NH3 adsorbed on α-cristobalite SiO2(101) with a mixed termination of 2.4 trimethylsiloxy and 2.4 OH nm⁻², adsorbed without dissociation, 0.61/nm²; HSE06-D3//r2SCAN+rVV10 (remark: not checked against measurements; one of several forms of this termination); adsorption energy, negative when adsorption is favourable -0.73 eV
CH3NCH2 adsorbate on IrSi(011) with Si termination, indexed with axes b < a < c; RPBE//rev-vdW-DF2 (remark: the same calculation in rev-vdW-DF2 missed its lab check); surface binding energy of the adsorbate, E_b (negative if bound) -0.85 eV; formation energy w.r.t. CH4(g) + NH3(g) + H2(g) 2.47 eV
bare Si(111)-(2×2) with adatoms and rest atoms, with adsorbed HCl, adsorbed without dissociation, 0.65/nm²; RPA+rSE@PBEsol//r2SCAN+rVV10 (remark: not checked against measurements; at best metastable, as a reacted form is lower in r2SCAN+rVV10); adsorption energy, negative when adsorption is favourable -0.25 eV
cyclic fragment cyclo[CH2CH2CH2CH2CHCH] on Ru/Si-terminated RuSi(110) with CsCl-type structure; RPBE//rev-vdW-DF2 (remark: the same calculation in rev-vdW-DF2 missed its lab check); surface binding energy of the adsorbate, E_b (negative if bound) 0.31 eV; ΔE_f [CH4(g)/H2(g) reference] 6.33 eV
adsorbed SiH3N(CH3)2 on the Si-terminated (111) surface of CoSi2 at a preadsorbed Si coverage of 16.1 atoms nm⁻², A = 1.12 nm²; r2SCAN+rVV10//rev-vdW-DF2 (remark: the same calculation in rev-vdW-DF2 missed its lab check on clean surfaces); surface binding energy of the adsorbate, E_b (negative if bound) -1.00 eV; change in adsorbate binding energy from the clean surface (positive = weakened, negative = strengthened) 0.15 eV
MoI4 adsorbed on the (110) facet of Mo3Si with Si as the terminating layer; rev-vdW-DF2 (remark: this method missed its lab check); surface binding energy of the adsorbate, E_b (negative if bound) -4.06 eV; formation energy relative to Mo(s), HI(g) and H2(g) -5.00 eV
ZrCl4 adsorbate on monoclinic HfO2(001) bearing 7.6 bridging F per nm² from fluorination, adsorbed without dissociation, 0.95/nm²; r2SCAN+rVV10 (remark: not checked against measurements; one of several forms of this termination; the surface is metastable, as it has a lower form); adsorption energy, negative when adsorption is favourable -2.52 eV
O adatom on OH/H-terminated GaAs(110) (one OH per top Ga, one H per top As), 0.74/nm² coverage; ωB97M-V//r2SCAN+rVV10 (remark: not checked against measurements; the surface is metastable, as it has a lower form; at best metastable, as a reacted form is lower in r2SCAN+rVV10; a bond of the surface opens); adsorption energy, negative when adsorption is favourable -4.31 eV; energy of adsorption from half an isolated O2 molecule -1.63 eV
Al(CH3CH(CH3)O)(N(CH3)2)2 adsorbed on Al-terminated γ-TiAl(110); rev-vdW-DF2 (remark: this method missed its lab check); surface binding energy of the adsorbate, E_b (negative if bound) -3.11 eV; formation energy E_f with respect to solid aluminum and gaseous CH4, H2O, NH3 and H2 1.57 eV
MeCHO adsorbed on amorphous Si2N2O with 1.7 NH2, 3.4 OH and 3.4 NH per nm², adsorbed without dissociation, 0.85/nm²; r2SCAN+rVV10 (remark: not checked against measurements; one small patch, and a learned potential made the glass; the surface is metastable, as it has a lower form; at best metastable, as a reacted form is lower in r2SCAN+rVV10); adsorption energy, negative when adsorption is favourable -1.25 eV
B2H6 on an AlN(0001) slab with NH2 on three out of four top Al atoms and NH3 on the others, adsorbed without dissociation, 1.00/nm²; rev-vdW-DF2//r2SCAN+rVV10 (remark: not checked against measurements; the slab has an unscreened polarization field); adsorption energy, negative when adsorption is favourable -0.25 eV
acetic acid adsorbed on fluorinated rutile SnO2(110), with 4.7 terminal F and 4.7 bridging F per nm², adsorbed without dissociation, 0.78/nm²; r2SCAN+rVV10 (remark: not checked against measurements; depends on the slab's thickness); adsorption energy, negative when adsorption is favourable -0.97 eV
AlCl3 adsorption complex on Si0.5Ge0.5(100)-(2x1) at an chlorine coverage of one atom per dimer atom, adsorbed without dissociation, 0.82/nm²; ωB97M-V//r2SCAN+rVV10 (remark: not checked against measurements; one random arrangement of the alloy; counts from the monomer, though the vapour can be largely dimers); adsorption energy, negative when adsorption is favourable -0.66 eV
SiF(CH3)3 adsorbed on Ir(111); r2SCAN+rVV10//rev-vdW-DF2 (remark: the same calculation in rev-vdW-DF2 missed its lab check); surface binding energy of the adsorbate, E_b (negative if bound) -0.54 eV; formation energy (gas-phase reference states: CH4, SiH4, HF, H2) -1.27 eV
MeCN adsorbed on hydroxylated α-Al2O3(0001), with 15.3 bridging OH per nm², adsorbed without dissociation, 0.73/nm²; HSE06-D3//r2SCAN+rVV10 (remark: not checked against measurements); adsorption energy, negative when adsorption is favourable -0.54 eV
Mo(CO)6 adsorbed on bare Ni(111), coverage 1.20 per nm², intact; rev-vdW-DF2 (remark: the same calculation in r2SCAN+rVV10 missed its lab check; at best metastable, as a reacted form is lower in r2SCAN+rVV10); adsorption energy, negative when adsorption is favourable -2.31 eV